GGA-PBEsol predicts that HgB2GeO6 (R-3) (-0.75% biaxial strain in the (11-20) plane) has a total energy per atom referenced to zero strain of 0.907 meV per atom and a direction-averaged in-plane stress σip (positive for tension) of -1.864 GPa. EAM (force field) gives ZrTa4Mo (Amm2, orthorhombic) ((010) in-plane biaxial strain of +1.5%) a total energy per atom referenced to zero strain of 5.546 meV per atom and a direction-averaged in-plane stress σip (positive for tension) of 3.272 GPa.